Simulation summary

Formula & Symmetry & Case & Functional & Remark & Result \\
\hline
diamond cubic Si & Fd-3m & Cl on Si's site, charge 0, spin 1/2, about C1 symmetry, nucleus: Cl with 1 Si at 2.15 Å, part of the defect, 3.02 Å from the atom with the most spin & HSE06 & may be spin-contaminated & CQ(³⁵Cl) -30.9 MHz; asymmetry parameter of the electric-field-gradient (EFG) tensor 0.34; net spin within the atom's Voronoi cell 0.061 electrons; Ns↑ − Ns↓ in the atom's PAW sphere 0.002 electrons; spin-up minus spin-down p occupation in the atom's PAW sphere 0.027 electrons; Nd↑ − Nd↓ in the atom's PAW sphere 0.004 electrons \\
4H-SiC & - & (N_{i} + Cl_{C}) complex, 4H polytype, charge -1, spin 1/2, on the hexagonal site of C, about Cs symmetry, nucleus: Cl with 3 Si at 1.94 to 2.41 Å and 1 N at 2.16 Å, part of the defect, 1.94 Å from the atom with the most spin & DD-PBE0 on HSE06 geometries & - & CQ(³⁵Cl) -12.8 MHz; net spin within the atom's Voronoi cell 0.013 electrons \\
α-Al2O3 & R-3c & C on O's site next to Cl on O's site, charge 0, spin 1/2, about C1 symmetry, nucleus: Cl with 4 Al at 2.15 to 2.28 Å, part of the defect, 2.62 Å from the atom with the most spin & r2SCAN on HSE06 geometries & - & CQ(³⁵Cl) 12.9 MHz; net spin within the atom's Voronoi cell 0.059 electrons \\